When InGaAlSb₃ (P3m1) is calculated with PET-OMat-S (machine-learned potential), the lowest zone-centre optic mode frequency (negative when imaginary) is 32.57 cm-1.

We ran GFN1-xTB (tight binding) on InGaPAs (P3m1) (at 3 GPa) and found that its lowest zone-centre optic mode frequency (negative when imaginary) is 27.60 cm-1.

We ran PET-OMat-S (machine-learned potential) on Ru₃Nb₂N₅ (R3̄m) and found that its lowest zone-centre optic mode frequency (negative when imaginary) is -325.4 cm-1.

When rock-salt TiN (Fm-3m) (+2% uniaxial strain along [001]) is calculated with SevenNet-l3i5 (machine-learned potential), the lowest zone-centre optic mode frequency (negative when imaginary) is 432.4 cm-1.

When CuIr (P6̄m2) is calculated with DFT (PBE), the lowest zone-centre optic mode frequency (negative when imaginary) is 93.23 cm-1.

When a free-standing 2D crystal of BiSBr (bismuth thiobromide) (under an in-plane biaxial strain of +1.5%) is calculated with DFT (PBEsol), the lowest zone-centre optic mode frequency (negative when imaginary) is -32.47 cm-1.

When Au₂ZnO₄ (I4₁/amd) is calculated with revPBE+D3(BJ), the lowest zone-centre optic mode frequency (negative when imaginary) is 46.06 cm-1.

We ran SevenNet-0 (machine-learned potential) on Co3NiSiSn (P3m1) and found that its lowest zone-centre optic mode frequency (negative when imaginary) is 105.1 cm-1.

We ran PET-MAD-S 1.6 (machine-learned potential) on a free-standing 2D crystal of C (carbon) (uniaxially strained in-plane by -1%, normal to a shortest lattice vector) and found that its lowest zone-centre optic mode frequency (negative when imaginary) is 808.9 cm-1.

When HfCl₄ (hafnium(IV) chloride) (P2/c) (uniaxial [100] strain of +2%, laterally clamped) is calculated with PBE+D3(BJ), the lowest zone-centre optic mode frequency (negative when imaginary) is 34.04 cm-1, the ⟨ε_∞⟩ is 3.176 and the static refractive index n(0) averaged over directions is 1.782.

We ran DFT (PBEsol) on Ti₂PdZn (P4/mmm) (under biaxial strain of -2% in the (001) plane) and found that its lowest zone-centre optic mode frequency (negative when imaginary) is 104.4 cm-1.

When RbCdF3 (Pm-3m) (on the lattice of CsCdF3) is calculated with SevenNet-0 (machine-learned potential), the lowest zone-centre optic mode frequency (negative when imaginary) is 46.39 cm-1.

When AgBiPI (R3m) is calculated with MACE-MPA-0+D3(BJ) (machine-learned potential), the lowest zone-centre optic mode frequency (negative when imaginary) is 40.03 cm-1.

When WVSi₂ (Pmm2) is calculated with PET-OMAD-S (machine-learned potential), the lowest zone-centre optic mode frequency (negative when imaginary) is 144.4 cm-1.

When BiSbSeTe2 (R3m) is calculated with PET-OMat-S+D3(BJ) (machine-learned potential), the lowest zone-centre optic mode frequency (negative when imaginary) is 45.94 cm-1.

When Pd₈PI (P4̄) is calculated with PET-MAD-S 1.6 (machine-learned potential), the lowest zone-centre optic mode frequency (negative when imaginary) is 47.23 cm-1.

We ran DFT (PBE) on hexagonal-diamond germanium (P6₃/mmc) and found that its lowest zone-centre optic mode frequency (negative when imaginary) is 50.65 cm-1.

We ran DFT (PBE) on KNaSbNbO₆ (F4̄3m) ((110) biaxial strain, ε_∥ = +3%, ε_⊥ = 0) and found that its lowest zone-centre optic mode frequency (negative when imaginary) is 52.97 cm-1, its ⟨ε_∞⟩ is 5.073 and its static refractive index n(0) averaged over directions is 2.252.

When CoSe (P63/mmc) (at 4 GPa) is calculated with vdW-DF-C09, the lowest zone-centre optic mode frequency (negative when imaginary) is 105.8 cm-1.

When WTi3O8 (P2/m) is calculated with PET-MAD-S 1.6 (machine-learned potential), the lowest zone-centre optic mode frequency (negative when imaginary) is 105.1 cm-1.

We ran PET-OMat-S (machine-learned potential) on a sheet of NbWS4 and found that its lowest zone-centre optic mode frequency (negative when imaginary) is 128.6 cm-1.

We ran DFT (r2SCAN) on K₂PtBr₄ (potassium bromoplatinite) (P4/mmm) and found that its lowest zone-centre optic mode frequency (negative when imaginary) is 52.95 cm-1.

We ran DFT (PBE) on Pd2AgCu (Fm-3m) and found that its lowest zone-centre optic mode frequency (negative when imaginary) is 133.4 cm-1.

When In₂NAs (Pmn2₁) (under biaxial strain of +1.2% in the (001) plane) is calculated with MACE-MPA-0 (machine-learned potential), the lowest zone-centre optic mode frequency (negative when imaginary) is 43.99 cm-1.

When ordered ReS₀.₅Se₁.₅ (P6̄m2) is calculated with PBE+D3(BJ), the lowest zone-centre optic mode frequency (negative when imaginary) is 17.47 cm-1.

We ran MACE-MPA-0 (machine-learned potential) on wurtzite indium mononitride (under biaxial strain of -1.5% in the (112̄0) plane) and found that its lowest zone-centre optic mode frequency (negative when imaginary) is 89.51 cm-1.

We ran PET-OMat-S (machine-learned potential) on AgCu2Al (F-43m) and found that its lowest zone-centre optic mode frequency (negative when imaginary) is 130.1 cm-1.

We ran PET-MAD-S 1.6 (machine-learned potential) on BC8 elemental silicon and found that its lowest zone-centre optic mode frequency (negative when imaginary) is 176.4 cm-1.

When ordered Ga₀.₅Sc₀.₅N (R3m) (using the GaAlN₂ cell parameters) is calculated with DFT (PBEsol), the lowest zone-centre optic mode frequency (negative when imaginary) is 82.32 cm-1.

We ran DFT (LDA) on ordered Ga₀.₅Al₀.₅P (P4̄m2) (using the GaAlAs₂ cell parameters) and found that its lowest zone-centre optic mode frequency (negative when imaginary) is 132.7 cm-1 and its ⟨ε_∞⟩ is 10.20.

When PtPdSi (F-43m) is calculated with MACE-MPA-0 (machine-learned potential), the lowest zone-centre optic mode frequency (negative when imaginary) is 106.3 cm-1.

We ran SevenNet-0 (machine-learned potential) on Li₃P (trilithium phosphide) (P6/mmm) and found that its lowest zone-centre optic mode frequency (negative when imaginary) is 93.53 cm-1.